compound; system; functional; remark; C_Q(⁶⁷Zn) [MHz]
amorphous InGaZnO4; "Zn atom (bonded to 4 O; 2.98 Å from the defect) at an O vacancy (charge 0; the missing O was bonded to 1 In and 2 Ga; nearest metals Ga at 1.6 Å, Ga at 1.8 Å, In at 2.3 Å, Zn at 2.9 Å and Zn at 3.0 Å)"; HSE06 on r2SCAN geometries; "such values missed their lab check; a learned potential made the glass"; -25.3